CCSD(T) with measured sublimation enthalpies run on the reaction MoHCp(CO)3(g) + 3/4 chd(g) → Mo(s) + 3/4 C6H6(g) + CpH(g) + 3/8 CH2CHCCH(g) + 3/2 CO2(g), chd: 1,3-cyclohexadiene finished: ΔH_r at 298 K = -0.26 eV
rev-vdW-DF2//r2SCAN+rVV10 run on fluorinated β-Ga2O3(010) with 11.6×10¹⁴ F/cm², reaction Ga(CO)* + 3 F* → Ga vacancy + GaF3(CO)(g) at a top Ga atom (originally bonded to 3 F and 2 O), cell area 1.37 nm² (remark: not checked against measurements; the surface is metastable, as it has a lower form) finished: energy change on desorption of the etch product = 4.18 eV
r2SCAN+rVV10 run on α-cristobalite SiO2(101) with 4.9 single silanols per nm², N atom (in C12H30HfN3; bonded to 2 C and Hf; one of 3 alike) of the adsorbed product of the step O-H* + Hf(NEt2)4 → O-Hf(NEt2)3* + HNEt2, coverage 0.61 per nm² (remark: the product may have lower forms) finished: d_N-C = 1.46 angstrom, d_N-Hf = 2.05 angstrom, height h above the top non-H atom of the adsorbate-free slab = 2.4 angstrom
optB88-vdW//rev-vdW-DF2 run on dissociation of an adsorbed C6 chain into CCCC* and C2* on the Al-terminated Al3Ti(110) surface, chain-C6: a chain of bare carbon atoms (remark: not checked against measurements) finished: reaction energy with each species adsorbed separately = 0.26 eV
RPBE ΔSCF on r2SCAN+rVV10 geometries run on clean Ru(0001) surface, surface Ru atom (bonded to 9 Ru, and to Cl and W of the adsorbate; 0.1 Å above the adsorbate-free surface's top heavy atom; one of 2 alike) beside intact adsorbed WCl5, surface concentration Γ = 0.99 nm⁻² (remark: its lab check passed, but had no case like this; at best metastable, as a reacted form is lower) finished: Ru 3d5/2 core-level binding energy (CLBE, Fermi-level reference, aligned to one measured peak) = 279.80 eV, Ru 3d5/2 BE shift from the substrate signal = -0.19 eV
ωB97X-D3(BJ) run on abstraction Al(C2H5)3(g) + OH(g) → Al(C2H4)(C2H5)2(g) + H2O(g) finished: q_Hirshfeld(Al) in product 1 = 0.48 e, d(O–H) of the new bond in the second product = 0.96 angstrom, Mayer's bond order for the new oxygen-hydrogen bond in the second-listed product = 1.00, Hirshfeld atomic charge of O in the second reaction product = -0.33 e
r2SCAN-D4/SMD//B3LYP-D4 run on aqueous cleavage of the Ge-Ge bond of GeH2(GeH3)-GeH3 (a cluster model of germanium) by HF with HCl, adduct-free direct pathway, 1 M etchant as a preformed complex, 3 added explicit waters (remark: this method missed its lab check; ωB97M-V's barriers for Ge and SiGe are far above those from measured etch rates) finished: effective activation Gibbs energy at 25 °C (maximum rise above the lowest preceding minimum, reactants included) = 153.8 kJ/mol, log10 of the reaction rate per bond in 1/s from the Eyring equation at 25 °C with the preassociated etchant complex at 1 M = -14.1
transition-state theory on RPBE//r2SCAN+rVV10 run on (2×1) Si(100) with one fluorine atom chemisorbed on each atom of the surface dimers, etch step (*O)(*Si)(*SiF)SiF + HF(g) → (*Si)(*SiF)SiF2···*OH (HF adding across the Si-O back bond; O inserted in one of its back bonds), in-plane cell area of 1.18 nm² (remark: r2SCAN+rVV10 missed its lab check on barriers) finished: log10 reaction rate (s⁻¹ per free site, from gas, 1 Torr, 25 °C) = -15.8, log10 reaction rate (s⁻¹ per free site, from gas, 1 Torr, 250 °C) = -7.9, log10 reaction rate (s⁻¹ per free site, from gas, 1 Torr, 600 °C) = -3.6
CCSD(T)-corrected RPA+rSE//r2SCAN+rVV10 run on SiMe3(OMe) adsorbed on amorphous Si3N4 with 4.3 NH2 and 4.3 NH per nm², molecular adsorption, coverage 0.86 nm⁻² (remark: not checked against measurements; the cluster correction is less sure than usual; one small patch, and a learned potential made the glass; the surface is metastable, as it has a lower form) finished: adsorption energy, defined as E(adsorbate/surface) − E(surface) − E(free adsorbate) = -0.56 eV
DFT (r2SCAN) run on tetragonal niobium trialuminide (#139), D022 structure, in tension along [110], other stresses relaxed finished: lowest normal-mode frequency of a small supercell at tensile strain ε = 17.5% (centre-of-mass translations omitted, negative for an unstable mode) = 0.93 THz
B2GP-PLYP-D3(BJ)//ωB97X-D3(BJ) run on the gas-phase dissociation Zr(SiMe3)Cl3 → Zr(SiMe3)Cl2 + Cl (remark: not checked against measurements) finished: BDE(0 K) = 5.34 eV
DFT-PBEsol run on the coincidence interface of C54 TiSi2(001) with Ta-terminated WC-type TaN(0001), matched at 7:19 surface cells, rotated by 4.2°, TaN strained by -1.2% and -1.8%, with a the shortest axis and c the longest (remark: the same calculation in r2SCAN missed its lab check; an idealized interface) finished: W_ad = 4.38 J m-2
transition-state theory on optB88-vdW//r2SCAN+rVV10 run on Cu2O(100) with 5.6 bridging OH per nm² (a model of copper's native oxide), reaction O-H* + Ru(C6H6)(chd) → O-Ru(C6H6)(chd·H)* (Ru(C6H6)(chd) = (benzene)(1,3-cyclohexadiene)ruthenium), 1.43 nm² cell, gas at 10 Pa (remark: r2SCAN+rVV10 missed its lab check on sticking probabilities; a lower path may exist; with estimated vibrations) finished: log10 of the first-order rate constant for reaction of the adsorbed species, in s⁻¹, at 250 °C = -0.8
LC-ωPBE-D3(BJ)/SMD//B3LYP-D4 run on H3PO4-induced Si–N bond breaking in water at the Si(OH)-NH vertex of a Si4(NH)6 cage that represents silicon nitride and carries H at its remaining vertices, 3 extra explicit H2O, [etchant] = 1 M, direct, adduct-free alternative to the lowest pathway found (remark: this method missed its lab check; ωB97M-V's Si-N barriers are far below those from measured etch rates) finished: effective activation Gibbs energy at 25 °C (maximum rise above the lowest preceding minimum, reactants included) = 23.1 kJ/mol
rev-vdW-DF2 run on the reaction CH3CH(CH3)NC(CH3)NC(CH3)CH3* → CH3CH(CH3)NC(CH3)NC(CH2)CH3* + H* on Ni-terminated δ-Ni2Si(100) (axes b < a < c) finished: C–H distance in the transition state, breaking bond = 1.58 angstrom, transition-state imaginary-mode wavenumber with immobile slab atoms, sign dropped = 818 1/cm, net QTAIM charge on the adsorbate in the transition state = -0.79 e, zero-point energy contribution to the forward activation barrier = -0.13 eV
DFT (r2SCAN) run on MoN (Pnma), interstitial Ni (remark: not checked against measurements; the perfect host can distort, which makes this less sure) finished: Ni defect formation energy (reference: elemental bulk Ni) = 4.81 eV
DD-PBE0 run on O-vacancy defect in an a-Ga-Zn-O film composition of Ga:Zn = 1:5 (atomic), Fermi energy at E_C, chemical potential set by ½O2 (remark: a learned potential made the glass; not checked against measurements) finished: site-to-site standard deviation of the formation energy in charge state +2 = 0.74 eV, site-to-site standard deviation of the formation energy in charge state 0 = 0.31 eV
DFT (r2SCAN) run on cubic metallic rhodium (#225), (V_Rh + Nb_Rh) complex, at the global minimum of its migration energy profile (remark: a rival form or path lies close; the same calculation in PBEsol missed its lab check) finished: Ω_rel = -1.6 Å3
hybrid DFT (HSE06) run on orthorhombic TiSnSb (#70), r2SCAN-relaxed structure, a < b < c finished: ⟨v_F⟩ = 5.71 ×10⁵ m/s
ωB97M-V//ωB97X-D3(BJ) run on gaseous CoS, name: cobalt monosulfide (remark: a ground state's spin is unsure) finished: ΔE for anion relaxation from the neutral equilibrium structure = -0.06 eV
scalar-relativistic PBE0 run on neutral Be atom interacting with a neutral Hf atom in vacuum, vs. E_cm, classical scattering on the repulsive part of V(r), lowest state found (remark: not checked against measurements) finished: momentum-transfer cross section at 100 eV = 2.35 Å², momentum-transfer cross section at 300 eV = 1.31 Å², momentum-transfer cross section at 1000 eV = 0.610 Å², momentum-transfer cross section at 3000 eV = 0.269 Å²
transition-state theory with Eckart tunneling on PW6B95-D3(BJ)//ωB97X-D3(BJ) run on reaction of SnCl4 with HCOOH to form Sn(HCOO)Cl3 and HCl in the gas phase (remark: the same calculation in ωB97M-V missed its lab check on rates) finished: log10 of the high-pressure-limit rate constant (cm³ molecule⁻¹ s⁻¹) at 100 °C = -21.3, log10 of the high-pressure-limit rate constant (cm³ molecule⁻¹ s⁻¹) at 200 °C = -19.7, log10 of the high-pressure-limit rate constant (cm³ molecule⁻¹ s⁻¹) at 300 °C = -18.7, log10 of the high-pressure-limit rate constant (cm³ molecule⁻¹ s⁻¹) at 400 °C = -17.9
ωB97X-D3(BJ) run on reaction of SiHCl3 with CH3CH(CH3)OH to form SiCl3OCH(CH3)2 and H2 in the gas phase finished: new Si–O bond length in the first product = 1.61 angstrom, BO_Mayer(Si–O) of the new bond in product 1 = 1.30, q_Hirshfeld(Si) in product 1 = 0.40 e, new H-H bond length (product 2) = 0.76 angstrom, Mayer bond order of the newly formed hydrogen–hydrogen bond in the second product = 1.00
HSE06 on r2SCAN geometries run on amorphous In-Ga-Zn oxide (In:Ga:Zn = 2:2:1), O atom (bonded to 1 In and 2 Ga; 2.90 Å from the defect) at interstitial H (charge +1; as a hydroxyl; nearest metals Ga at 2.4 Å, Zn at 2.6 Å, In at 2.7 Å, Ga at 2.8 Å and In at 2.9 Å) (remark: such values missed their lab check; a learned potential made the glass) finished: C_Q (e²qQ/h) of ¹⁷O = 5.48 MHz
hybrid DFT (HSE06) run on monoclinic HfO2 (P21/c), As on O's site, charge +2, spin 1/2, on the O site with 3 Hf at a mean 2.08 Å, about C1 symmetry, nucleus: Hf with 6 O at 2.04 to 2.19 Å and 1 As at 2.56 Å, 2.56 Å from the atom with the most spin (remark: this charge is never the stable one; the isotropic part lacks core polarization) finished: ¹⁷⁷Hf A-tensor eigenvalue of smallest magnitude = 11.8 MHz, intermediate-magnitude principal value of the ¹⁷⁷Hf hyperfine tensor = 13.2 MHz, largest-magnitude principal value of the ¹⁷⁷Hf hyperfine tensor = 27.7 MHz
PBE0-D3(BJ)//ωB97X-D3(BJ) run on gas-phase reaction Al(CH3CH(CH3)O)(CH3)2 + Si(OCH3)(OSiH3)3 → Al(CH3CH(CH3)O)(CH3O)(CH3) + Si(CH3)(OSiH3)3, second reactant: a molecular model of a methoxy group; surface modeled: silica (remark: not checked against measurements) finished: H(TS) − H(separated reactants) at 298 K on the singlet (S = 0) surface = 8.1 kJ/mol
DFT (r2SCAN) run on Dy-doped m-ZrO2 (P21/c), 6.25 cat% Dy, with 1.56% compensating O vacancies, cell and ions relaxed to zero stress, single Zr30Dy2O63 SQS cell finished: ε_r^S (static, mean) = 19.8, lowest principal clamped static permittivity ε^S = 16.8, intermediate principal value of the clamped static dielectric tensor = 20.4, maximum principal static dielectric constant, strain-clamped = 22.1
DFT (r2SCAN) run on amorphous In-Ga-Zn-O (In:Ga:Zn = 1:4:1), O atom (bonded to 3 Ga; 2.13 Å from the defect) at an O vacancy (charge 0; the missing O was bonded to 3 Ga; nearest metals Ga at 1.4 Å, Ga at 1.6 Å, Ga at 2.1 Å, Ga at 2.8 Å and Ga at 3.4 Å) (remark: such values missed their lab check; a learned potential made the glass) finished: C_Q (e²qQ/h) of ¹⁷O = 5.98 MHz, η (EFG) = 0.65
RPBE run on B31 nickel monosilicide, Ag_Ni center (remark: not checked against measurements) finished: Ω_rel = 9.7 Å3, dE_f/dε for biaxial strain in the (001) plane, tension positive = -121 meV/%, formation energy change per unit tensile strain under [100] uniaxial stress = -31 meV/%
r2SCAN + defect scattering theory run on cubic nickel monoaluminide (#221), Mo_Al center (remark: not checked against measurements) finished: dilute-limit defect resistivity per at.% = 17.0 μΩ cm per at.%
a collision-limit estimate on PBE0-D3(BJ) run on gas-phase reaction TiCl3Br → TiCl2Br + Cl (remark: not checked against measurements) finished: upper limit of log10 k∞ (k∞ in s⁻¹) at 200 °C = -23.3, upper limit of log10 k∞ (k∞ in s⁻¹) at 300 °C = -16.3, upper limit of log10 k∞ (k∞ in s⁻¹) at 400 °C = -11.3
rev-vdW-DF2 run on cubic nickel disilicide (#225), (221) slab, outer planes as cut: Si2/Ni/Si2/Ni at depths of 0.0/0.5/0.9/1.4 Å (remark: not checked against measurements; in this method the crystal is unstable against its neighbouring phases) finished: γ_surf (at mid-range chemical potentials) = 1.4 J m-2, γ_surf (Si-poor limit) = 1.4 J m-2, γ_surf (Si-rich limit) = 1.4 J m-2